First-principles data

DFT (r2SCAN) predicts that CaHgO2 (R-3m) has an average on-site IFC (Ca) of 135 N/m, an average on-site IFC (Hg) of 258 N/m and an average on-site IFC (O) of 180 N/m.
DFT (r2SCAN) gives Cs3(B12H12)Cl (R-3m) a vibrational free energy at 50 K of 169 meV atom⁻¹, a vibrational free energy at 100 K of 166 meV atom⁻¹, a vibrational free energy at 200 K of 158 meV atom⁻¹, a vibrational free energy at 298 K of 147 meV atom⁻¹, a vibrational free energy at 600 K of 90 meV atom⁻¹ and a vibrational free energy at 1000 K of -27 meV atom⁻¹.
DFT (r2SCAN) predicts that AgCuF6 (R-3) (at 300 K) has a cubic anharmonic force as a percentage of the harmonic force at classical thermal displacements of 20, a 100 × τ_4ph⁻¹/τ_total⁻¹ for heat-carrying modes of 8 and an off-diagonal contribution to lattice thermal conductivity in percent of 3.
DFT (r2SCAN) predicts that CuMn2GeS4 (I-42m) has a phonon band centre of 186 cm⁻¹, a Debye temperature ΘD based on the mean phonon frequency ⟨ω⟩ of 356 K, a widest phononic band gap of 27 cm⁻¹, a zero-point energy of 34.5 meV atom⁻¹ and a cv at 298 K of 0.492 kJ/(kg K).
DFT (r2SCAN) gives RhSi (P21/c) (remark: without LO-TO splitting) a highest Γ-point phonon frequency of 418 cm⁻¹.
DFT (r2SCAN) predicts that Ca2Ag3TaO6 (C2/m) (temperature: 600 K) has a v_median of heat carriers along the axis of largest κ of 3.4 km s⁻¹ and a median lifetime of heat-carrying phonons along the direction of highest thermal conductivity of 4.5 ps.
PBEsol on HSE06 bands + spin-orbit coupling predicts that holes in zinc-blende ZnSe (F-43m) has a maximum phonon energy of 31 meV.
r2SCAN+U+rVV10 predicts that CsMnCl3 (R-3m) (at 300 K) has an a-axis phonon thermal conductivity κph of 0.71 W m-1 K-1, a LTC along the b-axis of 0.71 W m-1 K-1 and a κ_lat (c axis) of 0.96 W m-1 K-1.